DFT results

Within PBEsol, a two-dimensional (2D) nanosheet of SnHgSe<sub>2</sub> is found to have a mean in-plane Young's modulus of the sheet of 25.81 N/m.

Within MACE-MPA-0 (machine-learned potential), a two-dimensional (2D) nanosheet of SnS<sub>2</sub> is found to have a mean in-plane Young's modulus of the sheet of 64.17 N/m.

A sheet of PbFI was studied in r²SCAN, where its mean in-plane Young's modulus of the sheet equals 46.72 N/m.

Within PET-OMAD-S (machine-learned potential), a two-dimensional (2D) nanosheet of PtO<sub>2</sub> is found to have a mean in-plane Young's modulus of the sheet of 129.8 N/m.

A two-dimensional (2D) nanosheet of MoSSe was studied in r²SCAN, where its mean in-plane Young's modulus of the sheet equals 120.8 N/m.

Within PBEsol, a two-dimensional (2D) nanosheet of SnCdSe<sub>2</sub> is found to have a mean in-plane Young's modulus of the sheet of 28.30 N/m.